compound, space group, system, theory, remark, energy of substitution [eV]
La2O3, C2/m, "N substituting for O (12-fold site), under -4.5% of biaxial strain in the (11-20) plane, 1 in 15", r²SCAN, doubtful: it includes the strain energy of another functional's geometry, 5.32
TaWS₄, P6̄m2, "vanadium on the Ta site, 1 in 4", PET-OMat-S (machine-learned potential), doubtful: it includes the strain energy of another functional's geometry, 0.51
HfZrSe₂Te₂, P2/m, "I on the Te site (ITe), 1 in 8", r2SCAN+D3(BJ), -, -0.40
niobium monoxide, Pm3̄m, "N on the O site (NO), 1 in 12", SevenNet-0 (machine-learned potential), -, 2.39
W₃MoSe₈, Pmm2, "Cl on the Se site (ClSe) (site 3 of 4), 1 in 16", PET-OMat-S+D3(BJ) (machine-learned potential), -, 0.29
SnPtSe₄, P2/m, "Zr on the Sn site (ZrSn), 1 in 4", SevenNet-l3i5 (machine-learned potential), doubtful: it includes the strain energy of another functional's geometry, -2.66
LiBiCl₆, R3̄, "Na on the Li site (NaLi), 1 in 4", SevenNet-l3i5+D3(BJ) (machine-learned potential), -, -0.09
Ba₂SrZr₃O₉, P4/mmm, "La on the Ba site (LaBa), 1 in 4", GGA-PBEsol, doubtful, 1.02
HfNbAlC, P-3m1, "N substituting for C (next to 6 Hf), 1 in 8", r²SCAN, doubtful, -1.87
Pa₃Sb₄, I4̄3d, "Hf on the Pa site (HfPa), 1 in 12", r²SCAN, -, 0.70
Pt₃SSe₅, P3m1, "Cr on the Pt site (CrPt) (site 2 of 3), 1 in 12", MACE-MPA-0 (machine-learned potential), doubtful: it includes the strain energy of another functional's geometry, -0.15
ZrTiSi₄, Amm2, "Mo on the Ti site (MoTi), 1 in 5", r²SCAN, -, 1.50
MgCd2ZnO4, P3m1, "Li substituting for Mg, 1 in 4", PBEsol+D3, doubtful: it includes the strain energy of another functional's geometry, 3.06
HfSnS₄, P3m1, "Zr on the Hf site (ZrHf), 1 in 4", r2SCAN+rVV10, doubtful: it includes the strain energy of another functional's geometry, 0.07
gallium, Cmce, "Mg at a substitutional site (MgGa), 1 in 32", GGA-PBE, doubtful, 0.07
GeSiO₄, C222₁, "Bi on the Ge site (BiGe), 1 in 4", GGA-PBEsol, -, 3.44
Ga₂Al₃Sb₅, C2, "Si on the Ga site (SiGa), 1 in 6", r²SCAN, doubtful, 1.67
zinc-blende SnGe, -, "Al on the Sn site (AlSn), 1 in 16", SevenNet-l3i5 (machine-learned potential), -, -0.27
MgTa2O6, Pmn21, "P substituting for O (site 4 of 4), 1 in 24", SevenNet-l3i5 (machine-learned potential), -, 6.50
Li₂F, P3̄m1, "O on the F site (OF), 1 in 9", GGA-PBE, -, -0.02
Mg₂AuZnSn₂, R3m, "Pb on the Mg site (PbMg) (4-fold site), 1 in 8", GGA-PBE, doubtful: it includes the strain energy of another functional's geometry, 1.07
AlCu, P-6m2, "Co substituting for Cu, 1 in 18", GGA-PBEsol, -, -0.80
TaNbN, P3m1, "W on the Ta site (WTa), 1 in 9", GGA-PBE, doubtful: it includes the strain energy of another functional's geometry, 1.43
TiMoC, P3m1, "B on the C site (BC), 1 in 9", GGA-PBE, -, 0.77